First-principles data

dried amorphous SiO2, with strained, exposed Si and 1.4 free OH per nm², Si atom (bonded to 3 C and N) of intact adsorbed SiMe3(NEt2), coverage 0.69 per nm² | r2SCAN ΔSCF on r2SCAN+rVV10 geometries (remark: not checked against measurements; one small patch, and a learned potential made the glass; the surface is metastable, as it has a lower form) | core-level Si 2p3/2 binding-energy shift (relative to Si bonded to N and 3 C in gaseous SiMe3(NEt2)) 1.45 eV | initial-state part of the Si 2p3/2 shift (relative to Si bonded to N and 3 C in gaseous SiMe3(NEt2)) 2.17 eV | final-state (screening) part of the Si 2p3/2 shift (relative to Si bonded to N and 3 C in gaseous SiMe3(NEt2)) -0.72 eV